HfTaSe2Te2, sheet | WC | N(E) within ~0.2 eV of EF 0.454 states/eV per atom
Fe2Co4PbSi [R-3m] | r2SCAN+rVV10 | N(E) within ~0.2 eV of EF 0.466 states/eV per atom | spin polarisation near the Fermi level -27.96 % | largest on-site spin moment 3.036 μ_B